Simulation summary

wurtzite aluminum nitride, C_i, charge +3, spin 1/2, about C3v symmetry, nucleus: Al with 4 N at 1.81 to 1.94 Å and 1 C at 2.24 Å, 2.24 Å from the atom with the most spin, mean of 3 alike
functional: DD-PBE0 on HSE06 geometries
remark: this charge is never the stable one; a lower, rearranged state exists; the isotropic part lacks core polarization
a_iso(²⁷Al): 1.51 MHz
²⁷Al dipolar hyperfine coupling b (A_∥ = a_iso + 2b): 0.42 MHz